Computed values

EAM (force field) run on monoclinic AgMo7 [C2/m], (001)-plane biaxial strain: +1% finished: energy relative to the unstrained structure = 3.760 meV/atom, average in-plane normal stress (+ tensile, − compressive) = 3.729 GPa
MACE-MPA-0 (machine-learned potential) run on rhombohedral Al3O6Sc [R3], +2.4% uniaxial strain parallel to [0001] finished: energy relative to the unstrained structure = 4.823 meV/atom, σ (uniaxial, tension positive) = 6.868 GPa